r2SCAN predicts that rhombohedral Zr$_3$ON [R$\bar{3}$] has an elongation of the equilibrium morphology of 1, a Wulff shape flatness of 1, a mean specific surface energy of the Wulff polyhedron of 1.844 J/m^2, an energy of formation for a particle 5 nanometres in size of -1.743 eV per atom and a sphericity (Wulff construction) of 0.95.
r2SCAN predicts that monoclinic Nb$_{10}$C$_7$ [C2/m] has an elongation of the equilibrium morphology of 1.06, a Wulff shape flatness of 1, a Wulff area ratio A$_{hkl}$/A$_{total}$ for the dominant form of 55 %, a mean specific surface energy of the Wulff polyhedron of 2.20 J/m^2, an energy of formation for a particle 5 nanometres in size of -0.361 eV per atom and a sphericity (Wulff construction) of 0.85.
r2SCAN predicts that tetragonal Sc$_4$Fe$_3$Ga$_{16}$ [P4/mmm] (remark: with most of the surface rearranged) has an elongation of the equilibrium morphology of 1.059, a Wulff shape flatness of 1, a mean specific surface energy of the Wulff polyhedron of 1.14 J/m^2, an energy of formation for a particle 5 nanometres in size of -0.238 eV per atom and a sphericity (Wulff construction) of 0.94.
r2SCAN+U gives rhombohedral NiHfF$_6$ [R$\bar{3}$] an elongation of the equilibrium morphology of 1.07, a Wulff shape flatness of 1, a mean specific surface energy of the Wulff polyhedron of 0.46 J/m^2, an energy of formation for a particle 5 nanometres in size of -3.349 eV per atom and a sphericity (Wulff construction) of 0.81.